Computed values

Within SCAN, Al3As2P (Imm2, #44) is found to have a hole mass (harmonic mean over directions) of 0.288 m_e. Within PBEsol+D3(BJ), CsSrCl3 (Cmcm) (+1.5% biaxial strain in the (100) plane, other dimensions held) (remark: doubtful: it relaxed to a cell whose proportions differ from the given one's by over 8%) is found to have a hole mass (harmonic mean over directions) of 1.524 m_e, an energy relative to the unstrained cell of 3.054 meV/atom and a mean in-plane stress, positive in tension of 1.041 GPa. As2GeOSi (Cc, #9) was studied in r²SCAN+D3(BJ), where its hole mass (harmonic mean over directions) equals 0.524 m_e. Within RPBE, NaPSn (P63mc, #186) (under biaxial strain of +3% in the (10-10) plane, other dimensions fixed) is found to have a hole mass (harmonic mean over directions) of 0.483 m_e, an energy relative to the unstrained cell of 9.297 meV/atom and a mean in-plane stress, positive in tension of 1.631 GPa. Within DFT (LDA), Ge2O6SnZr (R3m, #160) is found to have a hole mass (harmonic mean over directions) of 1.920 m_e. Within DFT (r2SCAN), Ba3O9Ti2Zr (P4/mmm, #123) (remark: doubtful) is found to have a hole mass (harmonic mean over directions) of 1.320 m_e. ZnSnF6 (Pm) was studied in revPBE+D3 (remark: doubtful), where its hole mass (harmonic mean over directions) equals 8.890 m_e. Within DFT (PBE), InO6Sc3 (Cm, #8) (biaxially strained by +1.2% in the (010) plane) is found to have a hole mass (harmonic mean over directions) of 2.957 m_e, an energy relative to the unstrained cell of 2.941 meV/atom and a mean in-plane stress, positive in tension of 3.385 GPa. Within DFT (PBE), ordered Sn0.2Si0.8C (P3m1, #156) is found to have a hole mass (harmonic mean over directions) of 0.601 m_e. Within DFT (PBEsol), NaSi (C2/c, #15) (biaxially strained by +1.6% in the (001) plane) is found to have a hole mass (harmonic mean over directions) of 0.711 m_e, an energy relative to the unstrained cell of 0.336 meV/atom and a mean in-plane stress, positive in tension of 0.358 GPa. Within DFT (PBE), ordered Ge0.25Si0.75 (P3m1, #156) (at 2 GPa) is found to have a hole mass (harmonic mean over directions) of 0.212 m_e. ClCsO3 (Pmn21, #31) (biaxially strained by +4.5% in the (100) plane) was studied in MS2 (remark: doubtful), where its hole mass (harmonic mean over directions) equals 8.359 m_e. Within revPBE, PbS2Zn (P3m1, #156) is found to have a hole mass (harmonic mean over directions) of 0.673 m_e. LiPZn (F-43m, #216) was studied in DFT (PBEsol), where its hole mass (harmonic mean over directions) equals 0.220 m_e. ordered In0.5Al1.5O3 (Cm, #8) (biaxially strained by -1% in the (001) plane) was studied in PW91, where its hole mass (harmonic mean over directions) equals 2.696 m_e. Within DFT (PBEsol), CaCd2P2 (P-3m1) (at 3 GPa) is found to have a hole mass (harmonic mean over directions) of 0.184 m_e. ordered W0.5Mo0.5S0.75Se1.25 (Cm, #8) (biaxially strained by -1% in the (100) plane) was studied in optB88-vdW, where its hole mass (harmonic mean over directions) equals 0.899 m_e. Cd4MgTe6Zn (Cm, #8) (biaxially strained by +0.5% in the (001) plane) was studied in DFT (r2SCAN), where its hole mass (harmonic mean over directions) equals 0.256 m_e. HfSnO4 (Pmma) (-3% biaxial strain in the (100) plane) was studied in DFT (PBEsol), where its hole mass (harmonic mean over directions) equals 3.557 m_e, its energy relative to the unstrained cell equals 25.87 meV/atom and its mean in-plane stress, positive in tension equals -7.037 GPa. Within DFT (PBEsol), Al2CdS4 (Fd-3m, #227) (using the ZnAl2S4 cell parameters) is found to have a hole mass (harmonic mean over directions) of 0.590 m_e. Within DFT (PBEsol), ordered Cd0.25Mg0.75O (Pm, #6) is found to have a hole mass (harmonic mean over directions) of 1.186 m_e. Within DFT (PBEsol), CdZn3S2Te2 (Cmm2) (+1.5% uniaxial strain along [001], other dimensions held) is found to have a hole mass (harmonic mean over directions) of 0.206 m_e, an energy relative to the unstrained cell of 0.970 meV/atom and a uniaxial stress, positive in tension of 1.206 GPa. Within DFT (LDA), ordered Ga0.5Al0.5BN2 (Amm2, #38) (+2% [100] uniaxial strain) is found to have a hole mass (harmonic mean over directions) of 0.656 m_e. Within DFT (PBEsol), O7Pb3Sn2 (I4/mmm, #139) is found to have a hole mass (harmonic mean over directions) of 0.938 m_e. HfO4Si (F-43m, #216) (biaxially strained by +1% in the (111) plane) was studied in DFT (PBE) (remark: doubtful), where its hole mass (harmonic mean over directions) equals 1.971 m_e. Ge5SiN8 (I-4) was studied in DFT (r2SCAN) (remark: doubtful), where its hole mass (harmonic mean over directions) equals 1.423 m_e. Within DFT (LDA), rutile O2Sn (P42/mnm, #136) is found to have a hole mass (harmonic mean over directions) of 1.409 m_e. Within DFT (PBEsol), N8Si3Zr3 (R3, #146) (biaxially strained by +1.2% in the (0001) plane) is found to have a hole mass (harmonic mean over directions) of 1.680 m_e, an energy relative to the unstrained cell of 2.786 meV/atom and a mean in-plane stress, positive in tension of 3.565 GPa. Cs2MnS2 (Ibam, #72) was studied in DFT (r2SCAN) (remark: doubtful), where its hole mass (harmonic mean over directions) equals 2.814 m_e. BeZnSeTe (P3m1) was studied in DFT (PBEsol), where its hole mass (harmonic mean over directions) equals 0.289 m_e, its shear modulus (Hill average) equals 31.05 GPa, its Young's modulus (Hill average) equals 79.39 GPa, its elastic constant C11 equals 98.32 GPa and its elastic constant C12 equals 39.98 GPa. Within PBE+D3(BJ), BeBr2 (Ibam, #72) is found to have a hole mass (harmonic mean over directions) of 2.541 m_e. Within GFN1-xTB (tight binding), α-N4Si3 (biaxially strained by +0.75% in the (0001) plane) (remark: doubtful) is found to have a hole mass (harmonic mean over directions) of 2.509 m_e.